{"compound": "Ba2SnAl", "space_group": "R3m", "system": "on the lattice of Ba2GaAl", "method": "WC", "remark": "doubtful", "average DOS within approximately ±0.2 eV of the Fermi level [states/eV per atom]": 0.822, "average Fermi velocity [10⁵ m/s]": 3.201}